Simulation summary

EAM (force field) predicts that Ti4MoCo3 [P4/mmm] has a bulk modulus B0 of 136 GPa.

LDA predicts that ordered GaP0.5Sb0.5 [R3m] (uniaxial [0001] strain of +1.2%) has a D(E) averaged from about 0.2 eV below to about 0.2 eV above EF of 0.047 states/eV per atom.

PBEsol gives Mo4Pt3Rh [Cmm2] a ΔHf of -0.3 eV per atom.

PBEsol gives Ti3Co2Cu [P-3m1] a total magnetic moment per atom of 0.1 μB/atom.

vdW-DF3-opt1 gives WRu3Al2 [P4/mmm] (under biaxial strain of -1% in the (100) plane) a calculated Eg of 0.0 eV.

r2SCAN+D3(BJ)-ATM gives α-AuO2F6 (at 1 GPa) a total magnetic moment per atom of 0.1 μB/atom.

r2SCAN+rVV10 gives Cr5S4 [I4/m] (cell parameters taken from V5S4) (remark: doubtful) a calculated Eg of 0.0 eV.

HSE06 gives Ta4W2Ti3 [P-3m1] (cell parameters taken from Ta4W2Mo3) a calculated Eg of 0.0 eV.

PBEsol gives In3GaAl2As6 [P-4m2] (remark: without LO-TO splitting) a highest Γ-point phonon frequency of 360 cm⁻¹.

PBEsol predicts that YLaPdCu [F-43m] has an elastic-constant Debye temperature TD of 206.2 K.

HSE06 predicts that Ag3SbO4 [P-43n] (remark: doubtful) has a calculated Eg of 0.7 eV.

PET-OMat-S (machine-learned potential) predicts that Sc3Pt2Sn3 [P-62m] has a frequency of the lowest Γ-point optical mode (negative values denote imaginary frequencies) of 76.18 cm⁻¹.

HISS predicts that Cu3RhAl4 [Cmmm] has a D(E) averaged from about 0.2 eV below to about 0.2 eV above EF of 0.153 states/eV per atom.

SevenNet-l3i5 (machine-learned potential) predicts that BaMgAl3 [I-4m2] has a ΔHf of -0.2 eV per atom.

r2SCAN gives Ca5As5P3 [Cm] a one-third of the trace of the high-frequency dielectric tensor of 9.117 and a directionally averaged long-wavelength refractive index of 3.019.

r2SCAN gives ScIn2BN4 [C2/m] an average electron effective mass of 0.15 m_e.

r2SCAN gives Ga9NAs8 [P31m] (under biaxial strain of +0.8% in the (10-10) plane) an E_strained − E_unstrained of 1.311 meV atom⁻¹ and an average in-plane normal stress (+ tensile, − compressive) of 1.287 GPa.

LDA predicts that ordered In0.6Al0.4P0.8Sb0.2 [R3m] (cell parameters taken from In3Ga2P4Sb) has a D(E) averaged from about 0.2 eV below to about 0.2 eV above EF of 0.069 states/eV per atom.

PBEsol gives InS [Pnnm] (-4.5% biaxial strain in the (010) plane) (remark: doubtful: it relaxed to a cell whose proportions differ from the given one's by over 8%) a static dielectric constant of 26.

PET-MAD-S 1.6 (machine-learned potential) predicts that CaAg4P2 [Cmmm] (remark: without LO-TO splitting) has a highest Γ-point phonon frequency of 355 cm⁻¹.

r2SCAN predicts that GaPOTeSe2 [P1] has a frequency of the lowest Γ-point optical mode (negative values denote imaginary frequencies) of 43.87 cm⁻¹, a one-third of the trace of the high-frequency dielectric tensor of 6.038 and a directionally averaged long-wavelength refractive index of 2.457.

r2SCAN gives ordered MgS0.5Se0.25Te0.25 [R3m] a hole effective mass (harmonic mean over directions) of 0.499 m_e.

r2SCAN gives CsK2YNb2O8 [P-3m1] (remark: doubtful: the cell and its end members may not have kept one structure) an alloy formation enthalpy from the P-3m1 parent compounds K3YNb2O8 and Cs3YNb2O8 of -13.08 meV atom⁻¹.

LDA gives Pd3Ni3GeSi2 [P-6] a D(E) averaged from about 0.2 eV below to about 0.2 eV above EF of 0.268 states/eV per atom.